formula; space group; system; method; remark; result
Ga2B4N5As; P3m1; -; SCAN; -; mean density of states in a window of roughly ±0.4 eV centred on EF 0.175 states/eV per atom
Hf3Zr3SiC2N3; Cm; (001) in-plane biaxial strain of +1.6%; MS2; -; mean density of states in a window of roughly ±0.4 eV centred on EF 0.270 states/eV per atom
Sn3Sb2Te6; C2/m; (010) in-plane biaxial strain of +1.5%; DFT-PBEsol; -; "mean density of states in a window of roughly ±0.4 eV centred on EF 0.349 states/eV per atom; E(ε) − E(0) 4.488 meV per atom; average of the two in-plane principal stresses (tension taken as positive) 1.499 GPa"
ZrPt7Si8; Pm; -; SCAN; -; mean density of states in a window of roughly ±0.4 eV centred on EF 0.326 states/eV per atom
rhombohedral Bi; R-3m; -; DFT-PBE; doubtful; mean density of states in a window of roughly ±0.4 eV centred on EF 0.188 states/eV per atom
OsFe3B8; Amm2; on the lattice of OsRu3B8; DFT (LDA); -; mean density of states in a window of roughly ±0.4 eV centred on EF 0.378 states/eV per atom
RuIr2NbO8; Cmm2; +1% biaxial strain in the (001) plane; optB88-vdW; -; mean density of states in a window of roughly ±0.4 eV centred on EF 0.432 states/eV per atom
CuMnV2Se7; C2; with the lattice vectors of CuMnV2S7; DFT-PBEsol; -; "mean density of states in a window of roughly ±0.4 eV centred on EF 0.622 states/eV per atom; near-EF spin polarization 6.52 %; maximum atom-resolved spin moment 2.839 μB"